Calculated properties

Compound	Method	Remark	Activation barrier relative to the adsorbed reactant [eV]
SiBr2(CH3)2(ads) → SiBr2CH3(ads) + CH3(ads) on Mo(110)	RPBE//rev-vdW-DF2	the path may rise further; only an estimate, as no saddle converged; further bonds break past the saddle; the reactant is unbound in this method, so this means little; the top lies below the separated reactants or products	0.26
elementary step CH2C* + * → CHC* + H* on Ru(0001)	optB88-vdW//rev-vdW-DF2	the same calculation in rev-vdW-DF2 missed its lab check	0.94